DFT results

LiAuO(100) surface (No. 139), 9.2-Å-thick slab by PBE → work function φ 5.93 eV
strontium(001) surface (No. 225), 9.0-Å-thick slab by RPBE (remark: doubtful: the k-mesh, or the interpolation on it, may be too coarse) → work function φ 2.40 eV [experimental value: Sr (Fm-3m): work function 2.7 eV (photoelectric)]
MnFe(110) surface (No. 221), 5.9-Å-thick slab by r2SCAN (remark: doubtful) → work function φ 4.66 eV
NbMoS4 (C2/m), sheet, 1 layer by vdW-DF-C09 → work function φ 6.02 eV